{"formula": "Na2HfI6", "sg": "R-3, no. 148", "xc": "rev-vdW-DF2", "volume per atom [Å^3/atom]": 38.1}
{"formula": "ScSe2", "sg": "C2/m", "xc": "r²SCAN", "volume per atom [Å^3/atom]": 24.5}
{"formula": "Ba8ZnHg3O12", "sg": "P1, no. 1", "xc": "r²SCAN", "volume per atom [Å^3/atom]": 19.0}
{"formula": "Nb5Ru", "sg": "P4/mmm, no. 123", "xc": "GGA-PBEsol", "volume per atom [Å^3/atom]": 16.8}